Within HISS, a (001)-oriented monoclinic AgInSn$_{3}$ surface (space group C2/m, no. 12) (slab thickness = 17.4 Å) is found to have a calculated band gap of 0.00 eV. Within OFR2, a (110)-oriented cubic HfRhNiSn surface (space group F$\bar{4}$3m, no. 216) (slab thickness = 9.0 Å) is found to have a calculated band gap of 0.00 eV. Within HSE, a (001)-oriented orthorhombic LaRhSi$_{2}$ surface (space group Cmcm, no. 63) (slab thickness = 4.2 Å) is found to have a calculated band gap of 0.00 eV. In experiments on bulk LaRhSi2 (oC16 (CeNiSi2 type), Cmcm), the band gap is 0 eV (a metal, no gap). Within rMGGAC, a (110)-oriented orthorhombic GaAl$_{2}$P$_{3}$ surface (space group Cmc2$_{1}$, no. 36) (slab thickness = 7.6 Å) (remark: doubtful: the run may have ended in a false, metastable or unconverged electronic or spin state) is found to have a calculated band gap of 2.55 eV.